| formula | system | theory | remark | result |
|---|---|---|---|---|
| gas-phase reaction Al(NH2)(NMe2)2 → Al(NMe2)2 + NH2 | - | r2SCAN-D4//PBE0-D3(BJ) | not checked against measurements | bond dissociation enthalpy at 298 K 420.2 kJ/mol |
| a shorted capacitor of wurtzite AlN (0001) between W-ended WN(0001) electrodes | 8 cation planes thick, NiAs-type WN strained to fit the film, abrupt single-domain model | PBEsol on r2SCAN+rVV10 geometries | not checked against measurements | E$_{z}$ in the film (+z along the out-of-plane polarization) 4.1 MV/cm |